Calculations on an O atom (bonded to 4 In; 2.89 Å from the defect) at an O vacancy (charge 0; the missing O was bonded to 2 In and 1 Ga; nearest metals Ga at 1.5 Å, In at 1.6 Å, In at 2.3 Å, In at 3.2 Å and In at 3.5 Å) in amorphous In-Ga-Zn oxide (In:Ga:Zn = 10:1:1) with HSE06 on r²SCAN geometries (remark: such values missed their lab check; a learned potential made the glass) yield a ¹⁷O quadrupolar coupling constant C_Q of -2.05 MHz.